First-principles data

| Crystal | Symmetry | Functional | Lowest zone-center optical phonon frequency (negative if imaginary) [1/cm] |
|---|---|---|---|
| Be3ZnTe4 | P-43m | WC | 75.01 |
| BaMgAg2In | I-4m2 | HISS | 70.99 |